{"compound": "Cs2Pb2Cl3IBr2", "space_group": "#25", "method": "r²SCAN+SOC", "remark": "doubtful: it includes the strain energy of another functional's geometry", "formation enthalpy [eV atom⁻¹]": -1.56}
{"compound": "zincblende Si0.5Ge0.5", "system": "(110) surface, slab thickness 6.0 Å, H-passivated", "method": "DFT-LDA", "calculated band gap Eg [eV]": 1.53, "experimental value": "Si0.5Ge0.5 (alloy, amorphous): optical gap 1.45 eV (film, hydrogenated a-Si,Ge:H, about 50 at.% Ge, glow discharge, Tauc plot)"}
{"compound": "ordered In0.5Ga0.5Sb", "space_group": "#156", "system": "(11-20) surface, slab thickness = 4.5 Å", "method": "GGA-PBEsol", "CBM depth below vacuum [eV]": 3.81}
{"compound": "NbWMoSi6 (niobium tungsten molybdenum silicide)", "space_group": "#42", "system": "B_i^0, 27-atom supercell, elemental reference states", "method": "GGA-PBE", "formation energy E_f [eV]": 1.01}